Calculated properties

r2SCAN predicts that the metal-to-metal interface of fcc Ir(111) with an interfacial C dose of 12.1 × 10¹⁴ at/cm² (stack given from the bottom upwards, close-packed rows parallel, two leads in alignment) (remark: this method missed its lab check; an idealized interface; a lower structure may exist) has a W_sep at the weakest cut of 3.09 J m⁻². r²SCAN+rVV10 gives a free-standing (112) slab of tetragonal (P42/nmc) Hf0.5Zr0.5O2 with 8 cation layers (Miller indices referred to a 3.6 × 3.6 × 5.2 Å cell, alternating Hf and Zr planes, under +1.5% biaxial strain, clean surfaces) (remark: the same calculation in HSE06 missed its lab check; it may have no barrier to the lower form; only metastable; the k-mesh can miss a band edge) an IE from the bulk valence band edge (two-face mean) of 7.12 eV. LAK + Boltzmann transport predicts that Ta-terminated Ta2Si(110) surface, CuAl2 structure type, atomically flat and clean (cut leaving the top layer 0.75 Å over a (Si) layer, smallest surface repeat unit) (remark: the same calculation in r2SCAN missed its lab check on pure metals; a lower electronic state was found but not used) has a degree of diffuse electron scattering, 1 - p (0 when purely specular) of 0.240, a thickness-normalized surface resistivity contribution, Δρ·t per surface, thick film, current-direction average of 6.70 μΩ cm nm, an excess resistivity × film thickness per surface, thick-film limit, for current flow along [001] of 5.17 μΩ cm nm, an excess resistivity × film thickness per surface, thick-film limit, for current flow along [1-10] of 8.24 μΩ cm nm, a pre-relaxation diffuseness 1 - p of electron scattering (0 if perfectly specular) of 0.292 and a (ρ − ρ_bulk)·d per surface of a thick film in the fully diffuse limit of 27.95 μΩ cm nm. DD-RSH-CAM predicts that the Re_In defect in rhombohedral GaInZnO4 (R3m, rhombohedral) (remark: a further charge may be stable) has an upper limit of the stable charge-state range of 4 e and a lower limit of the stable charge states of 0.00 e. HSE06 ΔSCF on r²SCAN+rVV10 geometries gives a C atom (bonded to H, C and N; one of 2 alike) of intact adsorbed 1,3-dimethylimidazol-2-ylidene on amorphous SiO2 with 4.1 OH per nm² (coverage 0.69 per nm²) (remark: not checked against measurements; one small patch, and a learned potential made the glass; the surface is metastable, as it has a lower form; at best metastable, as a reacted form is lower) a core-level C 1s binding-energy shift (relative to C bonded to H, C and N in gaseous IMe) of 1.24 eV. r²SCAN+rVV10 predicts that Pca21-phase ZrO2 doped with 3.12% Ga and 3.12% Sc (cation-site basis) and containing 1.56% compensating O vacancies (O-site basis) (σ = 0, Zr30GaScO63 SQS (one configuration), lowest path found for P reversal of 32 f.u., no constraint on the path) has a saddle-point volume per cation site of 33.87 Å^3 and a calculated bandgap (at the transition state) of 4.13 eV. RPBE ΔSCF on r²SCAN+rVV10 geometries gives an O atom (in C3NiO3; bonded to C; O-C 1.14 Å) of reacted Ni(CO)4 (split into C3NiO3 (on Al and Ni) and CO (on Ni)) on pristine NiAl(110) (surface coverage 1.08 nm⁻²) (remark: not checked against measurements; other products may be lower; a charge-transfer final state, so the main line may lie higher) an O 1s binding energy shift relative to O bonded to C in gas-phase Ni(CO)4 (work function of the adsorbate-free surface added) of -2.67 eV. rev-vdW-DF2 predicts that the reaction Ru(hfac)* → Ru(CF3C(O)CC(CF3)O)* + H* on Ru(0001) (hfac: hexafluoroacetylacetonate) (remark: this method puts whole depositions too far uphill) has a ΔE_rxn (species adsorbed separately) of -0.23 eV. HSE06 gives the Re_In defect in bixbyite In2O3 (ground-state configuration in each charge state) (remark: the supercell may bias an open shell's anisotropy; its two charges lie on unlike sites or axes; not checked against measurements) an ε(+2/+1) − E_VBM at ΔV/V = -1.5% (hydrostatic) of 1.980 eV, an ε(+2/+1) − E_VBM at ΔV/V = +1.5% (hydrostatic) of 2.017 eV, an Ev-referenced +2/+1 charge-state transition energy at -2% biaxial strain in the (001) plane, most favourable orientation of 1.955 eV, an Ev-referenced +2/+1 charge-state transition energy at +2% biaxial strain in the (001) plane, most favourable orientation of 2.019 eV, a (+2/+1) charge transition level above the VBM at -1% strain under uniaxial stress along [110], most favorable defect orientation of 1.990 eV and a (+2/+1) charge transition level above the VBM at +1% strain under uniaxial stress along [110], most favorable defect orientation of 2.003 eV. ωB97M-V without VV10//ωB97X-D3(BJ) gives gaseous ReOF3 (name: trifluorooxorhenium) a permanent dipole moment of 1.25 D. optB88-vdW//rev-vdW-DF2 gives the reaction CH2C(CH)O* + O* → CH2C(C)O* + OH* on Rh(111) (remark: the same calculation in rev-vdW-DF2 missed its lab check) a ΔE‡ from the separately adsorbed reactants of 1.37 eV. ωB97M-V/SMD//B3LYP-D4 predicts that the first transition state of W-O bond breaking in the aqueous etching of WO3 by HBr (modeled with the WO2(OH)-OWO2OH cluster) (3 further explicit waters, etchant at 1 mol/L, its parts already together, a path on which the metal first binds the new group; at this point: W-Br forms) has a W–O(leaving group) Wiberg bond index of 0.53, an intrinsic atomic orbital (IAO) charge on the W center of 2.10 e, an intrinsic atomic orbital (IAO) charge of the departing oxygen of -0.79 e and a forming-bond W–Br Wiberg index of 0.04.